Simulation summary

Crystal & Space group & Case & Theory & Result \\
\hline
Na$_{3}$DyCl$_{6}$ & #5 & - & r2SCAN+rVV10 & density 2.87 g/cm³; decomposition energy ΔE$_{d}$ (compound minus competing phases) 17 meV atom⁻¹ \\
LiPaO$_{3}$ & #166 & (01-15) face & r2SCAN+rVV10 & surface energy σ 1.0 J/m² \\
BaLa3Pr2Ni6 & P21/m & (001) surface, no spin & r²SCAN & surface energy σ 0.3 J/m² \\
Pr$_{2}$SiO$_{4}$(CN$_{2}$) & #2 & calcium atom occupying a praseodymium lattice site & r²SCAN & defect Huang-Rhys factor S 14.9; room-temperature linewidth of the acceptor emission band 0.55 eV \\
MgZn3Se3Te on Ga2In2PAs3 at +0% strain, cation first & - & - & GGA-PBEsol & magnitude of the lattice strain in the barrier layer 0.0333 % \\
ZnBeSe$_{2}$ & #33 & lithium interstitial defect & r2SCAN+rVV10, against HSE06's band edges & donor level below the CBM 0.58 eV; energy of the defect's acceptor level (E$_{VBM}$ = 0) 3.12 eV; min(E$_{T}$ − E$_{V}$, E$_{C}$ − E$_{T}$) for the deepest defect level 0.58 eV \\
PbCdTeO$_{6}$ & #163 & - & r2SCAN+rVV10 & calculated E$_{gap}$ 1.2 eV \\
TiGa$_{2}$ & #141 & (116) face & learned potential, on a structure that it relaxed and DFT didn't & hydrogen adatom adsorption energy E$_{ad}$ predicted by an ML potential on its own relaxed structure -0.41 eV; nitrogen adatom adsorption energy E$_{ad}$ predicted by an ML potential on its own relaxed structure -1.13 eV; MLIP adsorption energy difference (H minus N) at MLIP-optimized geometries 0.72 eV \\
CaLaTeI$_{3}$ & #11 & - & r2SCAN+rVV10 & atomic volume 39 Å³/atom \\
La$_{2}$ScInO$_{6}$ & #146 & - & r²SCAN & density 6.42 g/cm³; cohesive energy per atom 6.42 eV atom⁻¹ \\
BaAuSi & P-6m2 & (10-11) surface & GGA-PBE & surface energy σ 0.6 J/m² \\
10^19.6 cm⁻³ Na-doped SnO from growth at 400 °C and anion share 1 & - & - & r2SCAN & log10 p (cm^-3) 19.62; chemical potential excess over saturation 0.0155 eV \\
TiSe$_{3}$ & #11 & - & vdW-DF-cx & exfoliation energy per unit area 26.1 meV/Å² \\
Rb$_{2}$NaAgH$_{4}$ & #82 & - & r²SCAN & heat of formation -0.2 eV atom⁻¹ \\
PrFeSi$_{2}$ & #11 & (111) face & r²SCAN & surface energy σ 1.2 J/m² \\
LuFe$_{2}$SiC & #63 & - & r²SCAN & heat of formation -0.5 eV atom⁻¹ \\